Relaxed structures from a DFT study of interstitial Zn at the Ga core of the perfect 60° dislocation in GaAs (F-43m)

They can include metastable forms and reference structures, such as a clean host or a free molecule. Learned potentials proposed many of the starting structures, and made any amorphous part.

The defect in the dipole's cell (As288Ga288Zn), relaxed in r2SCAN:
577
Lattice="18.9511 -19.7375 -0.8986 22.6495 19.7375 0.508 0 0 16.0337" pbc="T T T"
Ga 25.253 -2.842 -0.075
Zn 28.053 -4.352 -0.039
As 22.971 -3.708 -0.029
Ga 18.318 -2.877 -0.018
Ga 23.165 -6.168 0.126
As 16.087 -3.755 0.077
As 20.648 -16.864 0.215
Ga 23.024 -16.034 0.209
As 23.182 -13.569 0.235
Ga 25.543 -12.785 0.249
As 25.586 -10.296 0.223
Ga 20.925 -9.453 0.218
As 20.864 -6.992 0.153
As 27.971 -6.964 0.188
Ga 16.262 -6.194 0.218
As 30.518 -3.359 0.195
Ga 16.141 -16.024 0.278
As 16.283 -13.573 0.332
Ga 18.585 -12.738 0.268
As 18.622 -10.283 0.266
Ga 27.945 -9.528 0.279
Ga 30.39 -5.976 0.286
Ga 14.068 -9.48 0.388
As 14.008 -7.059 0.39
Ga 11.64 -3.019 0.413
As 11.136 -0.644 0.381
As 11.785 -10.288 0.516
Ga 9.473 -6.371 0.623
Ga 33 -2.713 0.628
As 7.162 -7.052 0.73
As 9.468 -3.989 0.745
As 40.439 -0.435 0.676
Ga 35.957 0.478 0.714
As 33.584 -0.29 0.769
Ga 5.172 -2.858 0.88
As 36.484 2.891 0.852
Ga 32.144 3.973 1.02
Ga 34.447 7.044 0.969
As 5.711 -0.442 1.077
Ga 8.134 0.329 1.066
Ga 1.205 0.439 1.055
As 8.823 2.742 1.137
As 32.134 6.36 1.069
As 29.908 3.112 1.153
As 11.316 6 1.249
Ga 27.564 7.071 1.245
Ga 29.815 10.278 1.17
Ga 11.356 3.448 1.262
Ga 13.651 6.924 1.326
As 13.664 9.448 1.276
As 27.524 9.491 1.264
Ga 25.335 13.587 1.347
Ga 25.444 3.744 1.414
As 18.403 6.155 1.407
As 25.314 6.188 1.357
Ga 20.709 6.986 1.405
As 20.67 9.447 1.383
Ga 16.01 10.276 1.356
Ga 22.975 10.282 1.358
As 23.032 12.738 1.39
As 16.079 12.763 1.366
Ga 18.439 13.565 1.41
As 25.508 16.039 1.427
As 14.438 -0.543 1.535
As 16.247 2.838 1.456
As 23.206 2.869 1.496
Ga 18.549 3.69 1.484
As 18.647 16.027 1.48
Ga 21.015 16.865 1.479
As 21.351 -0.434 1.729
Ga 16.665 0.389 1.655
Ga 23.604 0.432 1.709
As 28.281 -0.349 1.762
As 19.503 -3.715 2.007
As 26.622 -3.646 2.021
Ga 21.772 -2.874 1.956
As 24.379 -6.98 2.144
Ga 14.923 -2.928 2.063
Ga 29.041 -2.733 2.146
Ga 30.29 0.9 2.056
Ga 19.546 -16.023 2.23
Ga 22.04 -12.737 2.242
As 22.09 -10.27 2.225
Ga 24.419 -9.46 2.22
As 17.416 -7.013 2.223
Ga 19.691 -6.169 2.15
Ga 26.711 -6.163 2.196
As 17.212 -16.879 2.27
As 19.712 -13.564 2.266
As 29.133 -10.336 2.307
Ga 17.482 -9.459 2.275
As 31.509 -6.881 2.332
Ga 15.184 -12.727 2.352
As 15.199 -10.293 2.378
Ga 12.867 -6.265 2.411
As 12.743 -3.852 2.397
Ga 10.639 -9.521 2.543
Ga 33.899 -6.113 2.478
As 10.611 -7.124 2.6
As 34.137 -3.641 2.59
Ga 36.529 -2.856 2.62
As 37.004 -0.419 2.707
Ga 39.375 0.425 2.695
Ga 6.074 -6.21 2.759
Ga 8.457 -3.096 2.79
Ga 32.597 0.733 2.79
As 6.157 -3.779 2.859
Ga 35.47 3.795 2.875
As 33.177 3.092 2.995
As 35.543 6.216 2.952
As 9.044 -0.729 3.092
As 2.278 -0.416 3.054
Ga 4.654 0.434 3.081
As 5.208 2.861 3.109
Ga 7.654 3.616 3.138
Ga 30.997 7.115 3.096
Ga 28.764 3.903 3.173
As 7.761 6.109 3.16
As 28.719 6.309 3.233
Ga 10.144 6.875 3.24
As 30.965 9.516 3.152
As 12.664 2.705 3.304
Ga 12.501 10.318 3.262
Ga 26.395 10.303 3.284
As 26.427 12.739 3.335
Ga 13.138 0.235 3.417
As 26.599 2.914 3.422
Ga 14.982 3.639 3.417
As 14.877 6.125 3.353
As 21.88 6.164 3.413
Ga 17.205 6.969 3.398
Ga 24.16 7.008 3.365
As 17.183 9.446 3.369
As 24.113 9.456 3.354
Ga 19.511 10.268 3.388
As 19.58 12.733 3.411
Ga 21.909 13.567 3.406
Ga 24.443 16.889 3.449
As 19.76 2.862 3.512
Ga 22.034 3.709 3.486
As 22.111 16.024 3.475
As 17.889 -0.442 3.705
Ga 20.147 0.415 3.695
Ga 27.049 0.498 3.718
As 24.818 -0.417 3.753
As 22.997 -3.708 3.986
Ga 18.322 -2.877 3.989
Ga 25.296 -2.85 4.013
Ga 23.175 -6.171 4.136
As 16.089 -3.753 4.083
As 20.654 -16.859 4.226
Ga 23.032 -16.027 4.218
As 23.192 -13.559 4.245
As 25.609 -10.275 4.234
Ga 20.925 -9.452 4.227
As 20.869 -6.991 4.161
As 27.974 -6.925 4.214
Ga 16.262 -6.193 4.226
As 30.389 -3.428 4.218
Ga 16.132 -16.032 4.286
As 16.279 -13.579 4.341
Ga 25.556 -12.768 4.258
Ga 18.582 -12.74 4.277
As 18.622 -10.285 4.274
Ga 27.957 -9.447 4.282
Ga 30.317 -5.981 4.292
Ga 14.068 -9.479 4.397
As 14.008 -7.058 4.397
Ga 11.635 -3.018 4.419
As 11.133 -0.643 4.388
As 11.784 -10.287 4.525
Ga 32.94 -2.736 4.542
Ga 9.472 -6.371 4.631
As 7.161 -7.052 4.739
As 40.448 -0.433 4.69
Ga 35.933 0.452 4.717
As 9.464 -3.989 4.751
As 33.523 -0.307 4.76
Ga 5.173 -2.859 4.89
As 36.47 2.875 4.859
Ga 32.142 3.973 5.029
Ga 34.446 7.045 4.977
As 5.711 -0.443 5.087
Ga 8.134 0.328 5.076
Ga 1.212 0.443 5.068
As 8.824 2.74 5.146
As 32.132 6.361 5.078
As 29.907 3.109 5.159
Ga 29.814 10.278 5.179
Ga 11.356 3.444 5.275
As 11.319 5.994 5.263
Ga 13.652 6.923 5.336
Ga 27.563 7.073 5.255
As 13.664 9.446 5.29
As 27.523 9.492 5.273
Ga 25.444 3.743 5.42
As 18.403 6.156 5.415
As 25.313 6.187 5.364
Ga 20.708 6.988 5.411
As 20.67 9.447 5.391
Ga 16.011 10.27 5.37
Ga 22.976 10.281 5.367
As 23.033 12.737 5.4
As 16.083 12.755 5.387
Ga 18.443 13.56 5.425
Ga 25.336 13.587 5.357
As 25.509 16.038 5.438
As 14.434 -0.542 5.54
As 16.245 2.838 5.462
As 23.205 2.867 5.504
Ga 18.547 3.69 5.491
As 18.674 16.021 5.512
Ga 21.033 16.866 5.502
As 21.354 -0.437 5.736
Ga 16.661 0.39 5.66
Ga 23.61 0.428 5.719
As 28.276 -0.356 5.778
As 19.503 -3.715 6.013
As 26.612 -3.655 6.037
Ga 21.777 -2.878 5.963
Ga 14.914 -2.928 6.064
Ga 28.962 -2.766 6.128
Ga 30.275 0.902 6.08
Ga 19.543 -16.022 6.237
Ga 22.042 -12.734 6.249
As 22.093 -10.267 6.233
Ga 24.422 -9.452 6.226
As 17.415 -7.014 6.229
As 24.387 -6.974 6.155
Ga 19.691 -6.169 6.156
Ga 26.715 -6.135 6.183
As 17.208 -16.88 6.277
As 19.713 -13.563 6.274
As 29.122 -10.319 6.305
Ga 17.481 -9.46 6.283
As 31.485 -6.883 6.326
Ga 15.182 -12.729 6.359
As 15.197 -10.295 6.385
Ga 12.865 -6.265 6.418
As 12.737 -3.853 6.401
Ga 33.866 -6.118 6.479
Ga 10.637 -9.522 6.552
As 10.61 -7.125 6.608
As 34.042 -3.636 6.558
Ga 36.477 -2.859 6.606
As 36.983 -0.427 6.712
Ga 39.365 0.423 6.699
Ga 6.075 -6.21 6.768
Ga 8.459 -3.097 6.8
Ga 32.579 0.729 6.805
As 6.16 -3.78 6.868
Ga 35.466 3.79 6.882
As 33.175 3.086 7.001
As 35.54 6.212 6.96
As 9.047 -0.73 7.101
As 2.282 -0.415 7.066
Ga 4.657 0.435 7.091
As 5.21 2.863 7.119
Ga 7.656 3.619 7.145
Ga 30.996 7.114 7.105
Ga 28.762 3.9 7.181
As 7.762 6.112 7.168
As 28.718 6.307 7.242
Ga 10.141 6.888 7.243
As 30.963 9.515 7.161
As 12.667 2.703 7.314
Ga 12.491 10.322 7.271
Ga 26.396 10.302 7.294
As 26.429 12.737 7.344
Ga 13.141 0.233 7.428
As 26.596 2.914 7.431
Ga 14.984 3.638 7.426
As 14.878 6.124 7.363
As 21.879 6.168 7.418
Ga 17.206 6.967 7.409
Ga 24.161 7.006 7.373
As 17.184 9.443 7.381
As 24.114 9.455 7.363
Ga 19.513 10.264 7.399
As 19.582 12.728 7.425
Ga 21.911 13.564 7.417
As 19.757 2.863 7.517
Ga 22.029 3.715 7.488
As 22.121 16.02 7.494
Ga 24.45 16.889 7.463
As 17.882 -0.441 7.707
Ga 20.14 0.417 7.696
Ga 27.035 0.497 7.726
As 24.81 -0.427 7.763
As 22.997 -3.704 7.992
Ga 18.301 -2.877 7.983
Ga 25.305 -2.865 7.986
Ga 23.17 -6.167 8.138
As 16.074 -3.757 8.084
As 20.651 -16.86 8.233
Ga 23.03 -16.026 8.226
As 25.607 -10.274 8.241
Ga 20.924 -9.453 8.234
As 20.866 -6.991 8.168
As 27.957 -6.915 8.214
Ga 16.258 -6.195 8.231
As 30.332 -3.43 8.219
Ga 16.128 -16.035 8.294
As 16.277 -13.581 8.349
As 23.192 -13.558 8.252
Ga 25.555 -12.766 8.266
Ga 18.581 -12.741 8.285
As 18.621 -10.286 8.282
Ga 27.952 -9.437 8.286
Ga 30.3 -5.984 8.294
Ga 14.065 -9.482 8.404
As 14.004 -7.06 8.405
Ga 11.638 -3.019 8.429
As 11.136 -0.644 8.398
As 11.782 -10.291 8.532
Ga 32.885 -2.737 8.546
Ga 9.473 -6.372 8.64
As 7.162 -7.053 8.748
As 40.436 -0.435 8.695
Ga 35.921 0.447 8.726
As 9.467 -3.989 8.761
As 33.508 -0.315 8.77
Ga 5.179 -2.858 8.899
As 36.465 2.87 8.866
Ga 32.139 3.966 9.036
Ga 34.443 7.041 8.985
As 5.716 -0.442 9.096
Ga 8.138 0.329 9.084
Ga 1.206 0.442 9.074
As 32.13 6.355 9.086
As 8.825 2.743 9.154
As 29.903 3.102 9.168
Ga 29.814 10.277 9.188
Ga 11.357 3.449 9.279
As 11.316 6.002 9.267
Ga 13.651 6.926 9.343
Ga 27.564 7.069 9.265
As 13.659 9.448 9.297
As 27.524 9.489 9.282
Ga 25.442 3.742 9.429
As 18.404 6.154 9.425
As 25.313 6.186 9.374
Ga 20.709 6.985 9.421
As 20.672 9.444 9.401
Ga 16.005 10.274 9.375
Ga 22.977 10.279 9.376
As 23.035 12.735 9.409
As 16.069 12.762 9.389
Ga 18.431 13.56 9.429
Ga 25.338 13.586 9.366
As 25.517 16.037 9.448
As 16.247 2.837 9.471
As 23.198 2.879 9.504
Ga 18.548 3.689 9.5
As 18.634 16.023 9.504
Ga 21.009 16.865 9.501
As 14.438 -0.545 9.551
As 21.339 -0.431 9.735
Ga 16.663 0.389 9.669
Ga 23.589 0.447 9.71
As 28.266 -0.359 9.785
Ga 21.726 -2.877 9.936
As 19.468 -3.719 10.003
As 26.564 -3.647 10.038
Ga 14.92 -2.93 10.076
Ga 28.919 -2.774 10.143
Ga 30.268 0.895 10.093
Ga 19.541 -16.024 10.245
As 22.089 -10.27 10.241
Ga 24.417 -9.454 10.232
As 17.408 -7.018 10.236
As 24.378 -6.977 10.159
Ga 19.682 -6.172 10.159
Ga 26.7 -6.124 10.182
As 17.205 -16.882 10.285
As 19.71 -13.565 10.281
Ga 22.039 -12.736 10.257
As 29.119 -10.316 10.309
Ga 17.477 -9.463 10.29
As 31.477 -6.881 10.331
Ga 15.179 -12.731 10.367
As 15.194 -10.298 10.393
Ga 12.866 -6.266 10.428
As 12.741 -3.854 10.412
Ga 33.858 -6.116 10.487
Ga 10.637 -9.524 10.56
As 10.611 -7.126 10.617
As 34.013 -3.632 10.565
Ga 36.458 -2.86 10.613
As 36.975 -0.429 10.721
Ga 39.359 0.422 10.707
Ga 6.076 -6.21 10.777
Ga 8.462 -3.097 10.809
Ga 32.572 0.726 10.818
As 6.162 -3.78 10.878
Ga 35.464 3.787 10.89
As 33.172 3.082 11.009
As 35.538 6.209 10.967
As 9.049 -0.73 11.11
As 2.28 -0.416 11.07
Ga 4.656 0.435 11.097
As 5.21 2.863 11.126
Ga 30.996 7.11 11.114
Ga 7.656 3.619 11.153
Ga 28.764 3.89 11.194
As 7.761 6.112 11.176
Ga 10.14 6.89 11.249
As 30.964 9.511 11.17
As 12.667 2.704 11.32
As 28.719 6.299 11.252
Ga 12.488 10.324 11.279
Ga 26.397 10.302 11.302
Ga 13.141 0.233 11.434
As 26.593 2.909 11.441
Ga 14.984 3.638 11.434
As 14.878 6.125 11.371
As 21.88 6.165 11.429
Ga 17.205 6.969 11.416
Ga 24.161 7.006 11.382
As 17.182 9.446 11.387
As 24.115 9.454 11.372
Ga 19.511 10.266 11.405
As 19.579 12.73 11.427
As 26.43 12.737 11.353
Ga 21.909 13.564 11.421
As 19.757 2.863 11.528
Ga 22.029 3.712 11.499
As 22.112 16.022 11.49
Ga 24.444 16.888 11.464
As 17.884 -0.443 11.719
As 24.776 -0.395 11.746
Ga 20.14 0.416 11.706
Ga 27.022 0.487 11.729
Ga 25.151 -2.832 11.903
As 22.899 -3.719 11.962
Ga 18.313 -2.877 11.999
Ga 23.151 -6.174 12.133
As 16.083 -3.756 12.099
As 20.651 -16.86 12.24
Ga 23.03 -16.028 12.234
As 25.604 -10.277 12.247
Ga 20.917 -9.459 12.241
As 20.852 -6.999 12.174
As 27.958 -6.918 12.208
Ga 16.26 -6.196 12.242
As 30.317 -3.432 12.226
Ga 16.127 -16.036 12.303
As 23.19 -13.56 12.26
Ga 25.553 -12.77 12.274
Ga 18.578 -12.744 12.293
As 18.615 -10.29 12.29
Ga 27.949 -9.443 12.292
Ga 30.297 -5.976 12.298
As 16.275 -13.582 12.357
Ga 14.065 -9.483 12.413
As 14.006 -7.061 12.414
Ga 11.641 -3.019 12.439
As 11.137 -0.644 12.408
As 11.782 -10.292 12.541
Ga 9.474 -6.371 12.649
Ga 32.897 -2.739 12.586
As 40.44 -0.435 12.699
Ga 35.924 0.449 12.74
As 7.162 -7.053 12.756
As 9.47 -3.989 12.771
As 33.508 -0.314 12.784
Ga 5.175 -2.859 12.906
As 36.464 2.871 12.875
Ga 32.137 3.959 13.046
Ga 34.442 7.039 12.993
As 5.713 -0.442 13.103
Ga 8.136 0.328 13.092
Ga 1.207 0.441 13.079
As 32.129 6.349 13.094
As 8.824 2.741 13.162
As 29.905 3.081 13.18
Ga 29.815 10.278 13.196
Ga 11.357 3.446 13.286
As 11.317 5.998 13.271
Ga 27.564 7.071 13.272
As 13.659 9.449 13.303
As 27.524 9.49 13.29
Ga 25.442 3.744 13.437
As 18.403 6.155 13.433
As 25.314 6.188 13.382
Ga 13.651 6.926 13.351
Ga 20.709 6.986 13.43
As 20.671 9.446 13.408
Ga 16.005 10.277 13.382
Ga 22.976 10.281 13.383
As 23.033 12.736 13.415
As 16.073 12.765 13.392
Ga 18.434 13.563 13.433
Ga 25.336 13.587 13.373
As 16.247 2.837 13.48
As 23.201 2.875 13.519
Ga 18.549 3.69 13.509
As 18.64 16.025 13.503
As 25.51 16.038 13.453
Ga 21.011 16.865 13.502
As 14.438 -0.544 13.56
Ga 16.665 0.389 13.68
Ga 23.592 0.441 13.726
As 21.342 -0.433 13.751
As 28.257 -0.362 13.796
As 26.45 -3.622 13.9
As 19.487 -3.717 14.029
Ga 21.751 -2.875 13.968
Ga 26.668 -6.14 14.145
Ga 14.923 -2.929 14.088
Ga 28.849 -2.784 14.096
Ga 30.277 0.872 14.119
As 22.084 -10.273 14.248
Ga 24.413 -9.464 14.237
As 17.412 -7.016 14.247
As 24.355 -6.984 14.166
Ga 19.687 -6.171 14.173
As 17.208 -16.881 14.293
Ga 19.542 -16.025 14.252
As 19.709 -13.566 14.289
Ga 22.037 -12.739 14.264
As 29.124 -10.328 14.309
Ga 17.479 -9.462 14.3
As 31.496 -6.876 14.323
Ga 15.181 -12.73 14.376
As 15.196 -10.296 14.402
Ga 12.867 -6.266 14.437
As 12.744 -3.853 14.422
Ga 33.881 -6.098 14.492
Ga 10.638 -9.523 14.569
As 10.612 -7.125 14.626
As 34.056 -3.621 14.592
Ga 36.476 -2.856 14.616
As 36.991 -0.424 14.729
Ga 39.367 0.422 14.712
Ga 6.075 -6.21 14.784
Ga 8.46 -3.097 14.817
Ga 32.591 0.716 14.847
As 6.16 -3.779 14.884
Ga 35.466 3.789 14.901
As 33.174 3.081 15.02
As 35.539 6.211 14.976
As 9.046 -0.729 15.118
As 2.278 -0.416 15.078
Ga 4.654 0.434 15.105
As 5.208 2.862 15.134
Ga 30.997 7.113 15.121
Ga 7.654 3.616 15.161
Ga 28.767 3.897 15.196
As 7.76 6.109 15.184
As 30.965 9.514 15.177
As 12.665 2.705 15.329
As 28.72 6.305 15.257
Ga 10.141 6.881 15.254
Ga 12.492 10.324 15.288
Ga 26.396 10.303 15.31
Ga 13.141 0.234 15.444
As 26.597 2.919 15.448
Ga 14.984 3.638 15.443
As 14.877 6.125 15.378
As 21.88 6.165 15.439
Ga 17.205 6.969 15.424
Ga 24.161 7.007 15.39
As 17.182 9.446 15.393
As 24.114 9.455 15.38
Ga 19.512 10.268 15.413
As 19.579 12.732 15.434
As 26.428 12.738 15.36
Ga 21.908 13.566 15.429
As 19.759 2.863 15.538
Ga 22.032 3.711 15.512
As 22.11 16.023 15.496
Ga 24.442 16.889 15.472
As 17.887 -0.443 15.731
Ga 20.144 0.416 15.719
Ga 27.034 0.503 15.743
As 24.802 -0.406 15.77
